compound; space group; case; theory; remark; result
SiC; F-43m; interstitial C at the C core of the 90° Shockley partial, Burgers vector 1/6⟨112⟩, line along ⟨110⟩, glide plane (111), core structure: glide set, with the double-period reconstruction, one defect per 12.3 Å of line; r2SCAN; not checked against measurements; "transition level above the bulk valence band (0/-1, at the core) 1.64 eV; transition level above the bulk valence band (+2/+1, in the bulk) 0.69 eV; transition level above the bulk valence band (+1/0, in the bulk) 1.31 eV"
Si; Fd-3m, cubic; Ga interstitial at the Lomer dislocation, Burgers vector 1/2⟨110⟩, line along ⟨110⟩, glide plane (001), core structure: 5/7 ring, one defect per 15.4 Å of line; r2SCAN; "not checked against measurements; the crystal between the cell's cores is strongly sheared"; transition level above the bulk valence band (+1/-1, at the core) 0.45 eV